DFT results

r2SCAN run on amorphous GaZnO_x (Ga/Zn = 1/1), O atom (bonded to 3 Ga; 3.60 Å from the defect) at interstitial H (charge -1; as H on metal; nearest metals Zn at 1.6 Å, Zn at 2.0 Å, Zn at 3.2 Å, Ga at 3.2 Å and Zn at 3.5 Å) (remark: not checked against measurements; a learned potential made the glass; usually not the lowest form at this charge; without the cell's charged background, about 0.2 eV higher per unit of positive charge; with the core hole its sign may differ) finished: initial-state O 1s binding-energy shift (relative to its element's mean in the defect-free film) = 0.75 eV, initial-state O 1s binding-energy shift (relative to the same atom without the defect) = 0.10 eV
PBEsol on rescaled r²SCAN geometries run on Au (Fm-3m), freestanding 1.47-nm-diameter nanowire oriented along the [111] direction, longitudinal transport at 300 K, 69 atoms per period (remark: not checked against measurements) finished: ballistic conductance (Fermi level shifted by -0.2 eV) = 12.3 G₀, ballistic conductance (Fermi level shifted by +0.2 eV) = 11.2 G₀
r²SCAN molecular dynamics run on SiC (P6_3mc), silicon recoil atom, 4H structure, one of the nonequivalent lattice sites, 4-fold coordinated by C, 192-atom simulation cell, T = 0 K, initial velocity along [1 -0.61 -0.39 0.7] at 33° to a nearest-neighbor direction, aimed 0.7 Å wide of the Si atom 3.0 Å ahead (remark: not checked against measurements; from the kinematics of one head-on collision with a free atom) finished: minimum Xe ion energy to give the threshold recoil (for any lasting damage) = 133 eV, minimum electron energy to give the threshold recoil (for any lasting damage) = 618 keV
RPBE//rev-vdW-DF2 run on Al(CH3CH(CH2)CH3)F2 adsorbate on RuAl(110) with mixed Al/Ru termination (remark: the same calculation in rev-vdW-DF2 missed its lab check on binding energies) finished: harmonic free energy of adsorption at 10 Pa (200 °C) = 0.69 eV, harmonic free energy of adsorption at 10 Pa (300 °C) = 0.97 eV, harmonic free energy of adsorption at 10 Pa (400 °C) = 1.24 eV
r2SCAN run on diamond cubic Si (Fd-3m), Au on Si's site next to interstitial vanadium (V, which isn't a vacancy), net spin 2 μB at charge 0 and 3 μB at charge -1 (remark: such values missed their lab check) finished: emission width at 0 K (hole capture at charge -1) = 0.10 eV
LAK with a full core hole on r²SCAN geometries run on low-density amorphous InGaZnO4 (5.24 g/cm³), O atom (neighbours Ga at 1.91 Å (which has 4 O), Zn at 2.08 Å (5 O), In at 2.16 Å (6 O), In at 2.16 Å (5 O)), defect-free quenched configuration #6, spectral broadening 1 eV, measured ZnO peak used as the energy calibration standard (remark: such values missed their lab check; a learned potential made the glass) finished: onset of the O K-edge absorption (where the cross-section reaches 0.25 Mb) = 532.02 eV, centroid of the O K-edge absorption (over 528 to 548 eV) = 538.76 eV, peak energy of the O K-edge absorption (1st of 4 peaks) = 533.5 eV, peak energy of the O K-edge absorption (2nd of 4 peaks) = 535.7 eV, peak energy of the O K-edge absorption (3rd of 4 peaks) = 538.4 eV, peak energy of the O K-edge absorption (4th of 4 peaks) = 545.7 eV
transition-state theory on r²SCAN+rVV10 run on Ge(100)-2×1 with the dangling bond of every dimer atom saturated by one H, etch step (*Ge)2(*GeH)GeCl + H2O(g) → (*Ge)2GeCl(OH) + *GeH2 (H2O breaking the Ge-Ge dimer bond), lateral cell size: 1.28 nm² (remark: this method missed its lab check on barriers) finished: log10 of the rate of crossing the barrier in s⁻¹ (from the gas at 1 Torr, per free site, 25 °C) = -13.8, log10 of the rate of crossing the barrier in s⁻¹ (from the gas at 1 Torr, per free site, 250 °C) = -6.8, log10 of the rate of crossing the barrier in s⁻¹ (from the gas at 1 Torr, per free site, 600 °C) = -2.9, log10 of the rate constant of crossing the barrier in s⁻¹ (from the adsorbed state, 25 °C) = -9.2, log10 of the rate constant of crossing the barrier in s⁻¹ (from the adsorbed state, 250 °C) = -0.3, log10 of the rate constant of crossing the barrier in s⁻¹ (from the adsorbed state, 600 °C) = 4.4
r²SCAN ΔSCF run on wurtzite GaN (P63mc), Ca on Ga's site next to Sc on Ga's site, charge -1, atom: N with 2 Ga at 1.89 Å, 1 Sc at 2.00 Å and 1 Ca at 2.23 Å, 2.0 Å from the defect (remark: such values missed their lab check) finished: core-level N 1s binding-energy shift (relative to the perfect crystal) = -1.56 eV, initial-state part of the N 1s shift (relative to the perfect crystal) = -1.64 eV, final-state (screening) part of the N 1s shift (relative to the perfect crystal) = 0.08 eV
RPBE//rev-vdW-DF2 run on reaction Ni(Me-amd)2* → Ni(CH3NC(CH3)NCH2)(Me-amd)* + H* on Ni(111), Me-amd: N,N'-dimethylacetamidinate (remark: this method puts whole depositions too far uphill) finished: reaction energy (each species adsorbed separately) = -0.05 eV
r2SCAN run on polar orthorhombic (Pca21) Hf0.5Zr0.5O2 with Ge on 6.25% of the cation sites and Ti on 6.25% of the cation sites, zero pressure, single Hf14Zr14Ge2Ti2O64 SQS realization, uniform (no nucleation or domain walls) switching through the tetragonal phase (remark: the same calculation in r2SCAN+rVV10 missed its lab check; real films switch at far lower fields) finished: intrinsic coercive field from the path's steepest slope (forward) = 8.1 MV/cm, intrinsic coercive field from the path's steepest slope (backward) = 6.2 MV/cm
PBEsol run on bare Ir(111) surface, band of the antisymmetric C-H stretch of CH3 bonded to N (2 modes per cell) at the reacting site before the step NMe2* + H* → HNMe2 (earlier: HNMe2 dissociates at a bond to H), slab model with a cell area of 1.0 nm² finished: mean length of the stretching bonds = 1.106 Å
HSE06 run on c-BN, chromium-for-boron substitution, charge +1, spin 1, about Td symmetry, nucleus: B with 4 N at 1.55 to 1.57 Å, 4.44 Å from the atom with the most spin, mean of 12 alike (remark: in a test radical the isotropic part was over 25% off the all-electron value) finished: isotropic ¹¹B hyperfine coupling a = 0.16 MHz, axial ¹¹B hyperfine coupling b (A∥ = a + 2b) = 0.28 MHz
r²SCAN molecular dynamics run on bare W(110) surface, one impact of a neutral 25 eV Kr atom, normal incidence, impact line 0.87 Å from a top W atom and 0.84 Å from another W atom 2.1 Å below the top, slab at 0 K, at peak force on the projectile (remark: one trajectory, not a mean) finished: force on the projectile = 49.8 eV/Å, distance from the projectile to the nearest W atom = 1.73 Å, depth of the projectile (below the host's highest atom, negative above it) = -1.36 Å, kinetic energy of the projectile = 7.21 eV
LAK on r²SCAN geometries run on amorphous InZnO_x (In/Zn = 1/5), Zn atom (bonded to 4 O; 1.90 Å from the defect) at an O vacancy holding one H (charge +1; as H on metal; the missing O was bonded to 4 Zn; nearest metals Zn at 1.9 Å, Zn at 2.0 Å, Zn at 2.1 Å, Zn at 3.1 Å and Zn at 3.1 Å) (remark: such values missed their lab check; a learned potential made the glass) finished: quadrupole coupling C_Q of ⁶⁷Zn = 17.8 MHz
LAK on r²SCAN geometries run on amorphous In-Zn oxide (In:Zn = 5:1), In atom (bonded to 5 O; to 6 O without the defect; 2.80 Å from the defect) at an O vacancy holding one H (charge -1; as H on metal; the missing O was bonded to 4 In; nearest metals In at 1.9 Å, In at 2.0 Å, In at 2.3 Å, In at 2.9 Å and Zn at 3.7 Å) (remark: such values missed their lab check, which had only other elements; a learned potential made the glass; it may ionize in a larger cell; metals trap two of the electrons, and in HSE06 such forms are almost never as stable as charge +1) finished: quadrupole coupling C_Q of ¹¹⁵In = 221 MHz
r²SCAN+rVV10//rev-vdW-DF2 run on CH2OH* on CO-precovered Mo(110), 12.5 CO nm⁻², periodic surface cell of 1.12 square nanometres (remark: the same calculation in rev-vdW-DF2 missed its lab check on clean surfaces) finished: formation energy (against CH4(g), H2O(g) and H2(g)) = 1.21 eV, change in adsorption energy from the clean surface (positive if weaker) = 0.75 eV